Calculated properties

compound & space group & system & theory & remark & ionisation energy [eV] \\
\hline
hexagonal-diamond Ge & P63/mmc & (10-10) surface, 17.3 Å film, hydrogen-capped & WC & - & 4.10 \\
c-silicon & - & (1 1 0) surface, H-capped slab of thickness 5.8 Å & PBE & - & 4.89 \\
ordered TlCl$_{0.5}$I$_{0.5}$ & Amm2 & 2D form, 1L & LDA & doubtful & 5.18 \\
CdZnSe2 & Cm & (010) surface, 10.3 Å film & PBE & - & 5.69 \\